DFT results

When Al(CH2CHCH2)Cl2 adspecies on the Al termination of NiAl(100) is calculated with optB88-vdW//rev-vdW-DF2 (remark: the same calculation in rev-vdW-DF2 missed its lab check), the adsorption energy (negative values indicate binding) is -3.32 eV and the formation energy relative to Al(s), CH4(g), HCl(g) and H2(g) is -2.36 eV.
When the band of the bend of OH bonded to Si (the higher in wavenumber of 2 such; one mode per cell) at the reacting site after the step O-H* + Hf(OMe)4 → O-Hf(OMe)3* + MeOH on α-cristobalite SiO2(101) with 4.9 single silanols per nm² (1.6 nm² cell) is calculated with rev-vdW-DF2 (remark: not checked against measurements; the product may have lower forms), the absolute IR intensity A per cell (E-field perpendicular to the surface) is 1.0 km/mol.
When interstitial C near the nitrided SiO2/4H-SiC(11-20) interface (0.9 Å into the 4H-SiC from interface 2, bonded to 1 O at charge +2, bonded to 1 N + 3 Si at charge -2) is calculated with r2SCAN meta-GGA (remark: one site in one model; the same calculation in HSE06 missed its lab check), the thermodynamic transition level ε(+1/0) relative to the 4H-SiC valence band maximum is 0.70 eV and the thermodynamic transition level ε(0/-1) relative to the 4H-SiC valence band maximum is 2.38 eV.
We ran PBE0-D3(BJ)//ωB97X-D3(BJ) on the reactant complex of the gas-phase ligand exchange GaF3 + SiCl4 → GaClF2 + SiCl3F (singlet) (remark: not checked against measurements) and found that its 298 K enthalpy referenced to the isolated reactants is -35.7 kJ/mol.
We ran harmonic transition-state theory on rev-vdW-DF2 on the reaction CH3CH(CH3)OH* → CH3CH(CH2)OH* + H* on Rh(111) precovered with 6.0 Cl per nm² (1.01 nm² cell) (remark: this method missed its lab check on clean surfaces' barriers; any barrier to entering the layer is left out; may be too fast, as any rise to the separated fragments isn't counted) and found that its log10 of the reactive sticking probability at 300 °C, assuming no blocking by the layer is -4.2.
We ran r²SCAN+rVV10 with PBEsol's Born charges and ε∞ on Ruddlesden-Popper Ba4Zr3O10 ((001) film at 0% biaxial strain, space group I4/mmm, the ideal Ruddlesden-Popper cell's axes a ≤ b, single domain at 0 K and fixed strain) (remark: not checked against measurements) and found that its average total (electronic + ionic) dielectric constant is 39.0, its zero-frequency dielectric constant for E ⊥ film plane is 27.5, its static dielectric constant along a is 44.7, its static relative permittivity along the b axis is 44.7 and its static εr along c is 27.5.
When a P vacancy near the interface of pseudomorphic In0.5Ga0.5P on GaAs(001) (3.5 Å into the In0.5Ga0.5P from interface 1, at a site bonded to 2 Ga + 2 In) is calculated with HISS (remark: one site in one model; shallow levels aren't counted; includes a wider rearrangement of the stack), the equilibrium trap charge state with the Fermi level at Ev of GaAs is 1 e and the lowest-energy charge state with the Fermi level at the GaAs CBM is -3 e.
We ran r²SCAN ΔSCF on r²SCAN+rVV10 geometries on an O atom (in C3H7O; bonded to C, and to Hf of the surface; accepting an H bond from O) of reacted iPrOH (split into C3H7O (on Hf) and H (on O)) on pristine monoclinic HfO2(001) (surface coverage 0.95 nm⁻²) (remark: its lab check passed, but had no case like this; the surface is metastable, as it has a lower form; other products may be lower) and found that its O 1s core-level binding energy (CLBE, from the surface's pre-adsorption vacuum level, aligned to one measured peak) is 536.65 eV, its ΔBE(O 1s) vs. the substrate peak is 0.60 eV, its initial-state contribution to the substrate-referenced oxygen 1s binding-energy shift is 0.05 eV and its final-state component of the O 1s CLS (referenced to the substrate line) is 0.55 eV.
When SiCl3CH2CHCH2(ads) → SiCl2CH2CHCH2(ads) + Cl(ads) on CoSi2(110) with mixed Co/Si termination is calculated with rev-vdW-DF2 (remark: this method missed its lab check), the Ea from the adsorbed reactant is 0.55 eV and the transition-state level on the energy profile, with the gas-phase reactant as zero is -0.84 eV.
When the band of the Hf-O stretch of O bonded to Ga and Hf (mixed with the Ga-O stretch of O bonded to Ga and Hf; one mode per cell) at the reacting site after the step HfCl4 → HfCl3* + Cl* on bare β-Ga2O3(010) (1.4 nm² cell) is calculated with rev-vdW-DF2 (remark: such values missed their lab check in r2SCAN+rVV10; other bonds also changed, which the equation doesn't show; the product may have lower forms), the harmonic vibrational wavenumber ν̃ is 882 cm^-1.
We ran ωB97M-V/SMD//B3LYP-D4 with 12 explicit outer waters on the cathodic half-reaction [TiOCl3(H2O)2]⁻ + H⁺ + e⁻ → [TiCl3(OH)(H2O)2]⁻ in aqueous medium (remark: the method's mean absolute error on like measurements is 0.19 V) and found that its standard reduction potential E° versus the standard hydrogen electrode is 0.35 V.
When a substrate-free layer, 1.18 nm thick, parallel to the (111) plane of molybdenum [Im-3m, cubic] (thickness: 13 atomic layers, adsorbate: H (ordered, top side only), coverage: 5.8 atoms/nm²) is calculated with r2SCAN meta-GGA, the z(H) − z(highest film atom) is 0.96 Å and the minimum distance between adsorbed H and its nearest Mo neighbor is 1.88 Å.
When the (465) facet of nickel [Fm-3m, cubic] (non-reconstructed, misoriented from the (111) plane) is calculated with RPBE on rescaled PBEsol geometries (remark: not checked against measurements), the surface energy per unit area is 1.86 J/m^2. When Ni (Fm-3m) is measured, the mean surface energy is 2.28 J/m² (crystal-vapor).
We ran r²SCAN+rVV10 on rev-vdW-DF2 geometries on an ordered monolayer of the amine C10H6F17N (R-NH2 → RNH2*, R = 1H,1H,2H,2H-perfluorodecyl) on pristine Ru(0001) (remark: not checked against measurements; a small difference, which magnifies errors) and found that its grafting energy per additional molecule between grafting densities of 2.27 and 2.65 nm⁻² (negative = favourable) is -2.1 eV and its grafting energy per additional molecule between grafting densities of 2.65 and 3.17 nm⁻² (negative = favourable) is -1.6 eV.
When vacancy-compensated La-doped rocksalt Zn0.67Mg0.33O (La on 12.5% and vacancies on 6.25% of all cation sites) (fully relaxed, single Zn23Mg16La6O48 SQS) is calculated with r²SCAN+rVV10, the effective coordination number of zinc is 4.9, the mean interatomic distance from Zn to its bonded neighbors is 2.085 Å, the effective coordination number of magnesium is 5.6, the mean interatomic distance from Mg to its bonded neighbors is 2.112 Å, the effective coordination number of lanthanum is 5.4 and the mean interatomic distance from La to its bonded neighbors is 2.357 Å.
We ran r2SCAN meta-GGA on an O atom (bonded to 3 Ga; 1.97 Å from the defect) at interstitial H (charge +1; as a hydroxyl; nearest metals Ga at 2.5 Å, Ga at 2.6 Å, Ga at 2.6 Å, Ga at 3.1 Å and Ga at 3.2 Å) in amorphous In-Ga-Zn oxide (In:Ga:Zn = 1:4:1) (remark: not checked against measurements; a learned potential made the glass; without the cell's charged background, about 0.2 eV higher per unit of positive charge; with the core hole its sign may differ) and found that its initial-state oxygen 1s core-electron binding energy minus its mean value in the film without defects is 0.38 eV and its initial-state ΔBE(O 1s) vs. the same atom without the defect is 0.41 eV.